Crystal, Space group, Case, Functional, Remark, Result
hexagonal Zr5SiSb3, "P63/mcm, #193", (10-10) face, DFT (r2SCAN), -, E_vac − EF 4.1 eV
trigonal MnHfSb2, "P-3m1, #164", -, DFT (PBEsol), -, calculated band gap 0.0 eV
tetragonal Bi4PtPd15, "P4/mmm, #123", (112) face, DFT (r2SCAN), -, surface energy 1.2 J m⁻²
orthorhombic RhCoAs, "Pnma, #62", -, DFT (r2SCAN), -, formation enthalpy -0.2 eV/atom
Heusler GaNbNi2, -, -, r2SCAN+rVV10, -, shear elastic modulus 50 GPa; Young's modulus (Y) 140 GPa
monoclinic Sc5SiTe5, "C2/m, #12", -, DFT (r2SCAN), -, elongation of the equilibrium morphology 1.15; flatness of the equilibrium crystal habit 1.152; largest {hkl} Wulff area fraction 39 %; weighted surface energy of the Wulff shape 0.46 J m⁻²; formation energy of a 5-nanometer particle -1.191 eV/atom; sphericity Ψ of the equilibrium particle shape 0.82
rhombohedral MoSc3O6, "R-3, #148", (0001) face, DFT (r2SCAN), may be polar, surface energy 1.6 J m⁻²
monoclinic NbSn7Zn8Cu16S32, "Cm, #8", -, r2SCANh, -, volume 20 A^3/atom
orthorhombic Cr3B4, "Immm, #71", (110) face, DFT (r2SCAN), -, surface energy 2.6 J m⁻²
tetragonal Ga3AgNd, "I4mm, #107", -, r2SCAN+rVV10, -, volume 20 A^3/atom
tetragonal Mn3CaLi24Cl32, "I4/mmm, #139", -, r2SCAN+U, -, volume 18 A^3/atom
trigonal AlCd2SbSe2, "P3m1, #156", -, r2SCAN+rVV10, -, magnetic moment 0.0 μ_B/atom
orthorhombic ZnPtHf, "Pnma, #62", -, DFT (r2SCAN), -, shear elastic modulus 26 GPa; Young's modulus (Y) 73 GPa
tetragonal MgCu2O4, "I41/amd, #141", -, DFT (r2SCAN), -, magnetic moment 0.0 μ_B/atom
orthorhombic yttrium tritelluride, "Cmcm, #63", -, r2SCAN+rVV10, -, volume 30 A^3/atom
rhombohedral Pd3GeP16F48, "R3m, #160", -, r2SCAN+rVV10, -, formation enthalpy -2.4 eV/atom